Simulation summary

Task: estimate the DFT-PBE result for NaPt2Se3 (space group P63mc).
Answer: calculated maximum gap around the Fermi energy 0.977 eV and calculated gap between the highest occupied and lowest unoccupied levels 0.977 eV

Q: What does DFT-PBEsol give for the (010) surface of NbW3 (space group Cmmm) (4.5 Å film)?
A: The E_vac − EF is 4.64 eV.